Computed values

Crystal; Space group; Functional; Result
Cu2SiO4; I4_1/amd; r2SCAN; "current spin polarization P (maximized over direction) 0.0 %; largest altermagnetic band splitting 0.00 eV; average altermagnetic (AM) splitting of opposite-spin bands 0.000 eV; stabilization energy of the best altermagnetic state over the best non-altermagnetic state -8.0 meV per magnetic atom"
YScO3; R32; r2SCAN; average volume per atom 13.1 Å3/atom
Ra2BiI; I4_1/amd; HSE06; calculated band gap 1.01 eV
Sc2Bi; I4/mmm; r2SCAN; formation enthalpy -0.48 eV/atom